Computed values

Task: estimate the r2SCAN result for monoclinic Zr3Te2S2Br4 (P2/m).
Answer: magnetic moment 0.00 μB/atom

Task: estimate the r2SCAN+rVV10 result for NaLiTeO4 (P2/c).
Answer: magnetic moment 0.00 μB/atom

Q: What does PBE give for tetragonal Cu2ScLi5 (P4/mmm)?
A: The magnetic moment is 0.00 μB/atom.

Q: What does r2SCAN give for hexagonal Co3TaB2 (P6/mmm)?
A: The magnetic moment is 0.00 μB/atom.

Q: What does r2SCAN+U give for rhombohedral SnFe2CoO6 (R3)?
A: The magnetic moment is 0.30 μB/atom.

Q: What does r2SCAN+rVV10 give for KAg3ZnS3 (P-6c2)?
A: The magnetic moment is 0.00 μB/atom.

Q: What does r2SCAN+U give for tetragonal MnCa3AsF5 (P4/nmm)?
A: The magnetic moment is 0.00 μB/atom.

Task: estimate the r2SCAN result for hexagonal LiBr (P63/mmc).
Answer: magnetic moment 0.00 μB/atom

Q: What does r2SCAN give for NaAl2 (Fd-3m)?
A: The magnetic moment is 0.00 μB/atom.

Q: What does HSEsol give for tetragonal ordered Mg0.75Cd0.25Se (I-42m)?
A: The magnetic moment is 0.00 μB/atom.

Task: estimate the HSEsol result for chalcopyrite ZnGeP2 (I-42d).
Answer: magnetic moment 0.00 μB/atom

Task: estimate the r2SCAN+rVV10 result for tetragonal ordered LiBa0.5Ca0.5H3 (P4/mmm).
Answer: magnetic moment 0.00 μB/atom

Task: estimate the r2SCAN result for tetragonal Pb2SmLi5 (I41/amd) (remark: 4f moments left out).
Answer: magnetic moment 0.00 μB/atom

Q: What does r2SCAN give for EuTcH8 (C2/m)?
A: The magnetic moment is 0.70 μB/atom.

Q: What does r2SCAN+U give for perovskite MoCaO3?
A: The magnetic moment is 0.00 μB/atom.

Q: What does r2SCAN give for cubic ZnCoMnGe (F-43m)?
A: The magnetic moment is 1.01 μB/atom.

Task: estimate the r2SCAN result for zinkosite (ZnSO4).
Answer: magnetic moment 0.00 μB/atom

Task: estimate the r2SCAN+rVV10 result for NaSrBi (Pnma).
Answer: magnetic moment 0.00 μB/atom

Task: estimate the r2SCAN result for tetragonal AlEuO2F (P4/mmm).
Answer: magnetic moment 1.40 μB/atom

Task: estimate the r2SCAN+rVV10 result for PaOF3 (C2).
Answer: magnetic moment 0.00 μB/atom

Q: What does r2SCAN give for orthorhombic Tl2Na5Cl7 (Cmmm)?
A: The magnetic moment is 0.00 μB/atom.

Task: estimate the r2SCAN+rVV10 result for tetragonal Ni6FeV (P4/mmm).
Answer: magnetic moment 0.65 μB/atom

Q: What does PBE give for orthorhombic Be2La2O4Te (C222)?
A: The magnetic moment is 0.00 μB/atom.

Task: estimate the r2SCAN+U result for tetragonal FeRbO2 (I-4).
Answer: magnetic moment 0.00 μB/atom